First-principles data

compound	symmetry	theory	remark	E<sub>f</sub> [eV per atom]
trigonal Hf<sub>2</sub>Sn<sub>2</sub>S<sub>5</sub>Se<sub>3</sub>	P3m1	rev-vdW-DF2	-	-1.0
ZnInBiTe	R3m	DFT (PBEsol)	-	-0.1
Nb4Mn4Ni4Al3Ga	P-43m	r2SCAN meta-GGA	-	-0.2
In2Al3P4Sb	Imm2	WC	-	-0.3
orthorhombic BaPtAl<sub>2</sub>	Cmcm	DFT (PBEsol)	-	-0.8
monoclinic GeInSbTe<sub>4</sub>	Cm	rev-vdW-DF2	-	-0.2
trigonal Rh<sub>4</sub>NiMn<sub>5</sub>	P3m1	DFT (PBEsol)	-	0.0
tetragonal Cs<sub>2</sub>SnBr<sub>4</sub>I<sub>2</sub>	I4/mmm	BEEF-vdW	-	-1.4
CaY2Au2AgIn3	Cm	BEEF-vdW	doubtful: it includes the strain energy of another functional's geometry	-0.6
rhombohedral SrLu<sub>2</sub>HfO<sub>6</sub>	R-3	r2SCAN meta-GGA	-	-3.7
trigonal PdAu<sub>2</sub>InBi	P3m1	DFT (PBEsol)	-	0.0
rhombohedral BaAl<sub>2</sub>ZrO<sub>6</sub>	R32	DFT (PBEsol)	-	-3.0
Cd2Mg5S4Se3	R3m	PET-MAD-S 1.6+D3(BJ) (machine-learned potential)	-	-1.4
monoclinic Ba<sub>2</sub>Au<sub>6</sub>AlTl<sub>5</sub>	Pm	PET-MAD-S 1.6 (machine-learned potential)	-	-0.4
tetragonal NaCuC<sub>2</sub>	P4/mmm	r2SCAN meta-GGA	-	0.2
rhombohedral Zr<sub>4</sub>CrN<sub>5</sub>	R-3m	r2SCAN meta-GGA	-	-1.7